Calculated properties

Within GGA-PBE, neutral antisite yttrium on the hafnium sublattice (next to 2 Co) in Y₃Hf₃CoHg₂ (space group Amm2, orthorhombic) (27-atom cell, from the pure elements) (remark: doubtful: it includes the strain energy of another functional's geometry) is found to have a formation energy of 0.25 eV.

Within rev-vdW-DF2, an ultrathin sheet of TiOBr (space group Pmmn, orthorhombic) (2 layers) is found to have a work function of 5.04 eV.

The (100) surface of MgCu2SnSe4 (space group C2/m) (6.3 Å film) was studied in GGA-PBE, where its work function equals 5.45 eV.

A neutral bismuth vacancy (site 2 of 2) in a sheet of Bi₂InSbTe₆ (20-atom cell, from the pure elements) was studied in PBE+D3 (remark: doubtful: it includes the strain energy of another functional's geometry), where its formation energy equals 2.28 eV.

SeS₅ (space group C2, monoclinic) was studied in PET-OMAD-S (machine-learned potential) (remark: doubtful: it includes the strain energy of another functional's geometry), where its energy of mixing from Se and S in the P3121 structure equals 14.24 meV/atom.

C54 TiSi₂ was studied in GGA-PBEsol, where its formation energy equals -0.67 eV per atom. In the lab, it shows a formation enthalpy of -42.9 kcal/mol (298 K).

CsZnBr₃ (space group P6₃/mmc, hexagonal) was studied in GGA-PBEsol, where its lattice constant a equals 7.493 Å, its lattice constant c equals 6.334 Å, its density equals 4.723 g/cm³, its mean distance to the nearest neighbour equals 2.835 Å and its mean distance from Cs to its 12 nearest neighbours equals 3.818 Å.

A cadmium dopant on a bismuth site in rhombohedral BiFeO₃ (1 in 6) was studied in GGA-PBE, where its net spin moment of the cell equals 1 μB and its largest spin moment on one atom equals 3.519 μB.